First-principles data

Calculations on O3-sodium cobalt oxide in No. 166 (5 GPa) with GW (G0W0 from PBE) yield a calculated bandgap of 1.9 eV.

With HSE06@PBE, we obtain for tetragonal CaSnF4 in No. 129 a calculated bandgap of 4.4 eV.

Calculations on zinc-blende GaN in F-43m (+0.5% uniaxial strain along [111]) with mBJ yield a calculated bandgap of 2.9 eV. Measurements on unstrained GaN (zincblende, F-43m) find a band gap of 3.3 eV (0 K).

With PBE0, we obtain for rock-salt ZnO in Fm-3m a calculated bandgap of 3.1 eV. Experimentally, ZnO (wurtzite, P63mc) has a band gap of 3.44 eV (low temperature).

With DFT-PBEsol, we obtain for monoclinic Si2CGe in No. 8 (ε_[100] = +2.4%, uniaxial) a calculated bandgap of 0.0 eV.

With PBEsol+D3(BJ), we obtain for orthorhombic B2NP in No. 38 a calculated bandgap of 0.9 eV.

Calculations on Mn2Al2PbSi in P4mm (spins ferromagnetic) with DFT (LDA) yield a calculated bandgap of 0.0 eV.

Calculations on Ba2YCu3O8 in P4/mmm (at 8 GPa) with DFT-r2SCAN yield a calculated bandgap of 0.0 eV.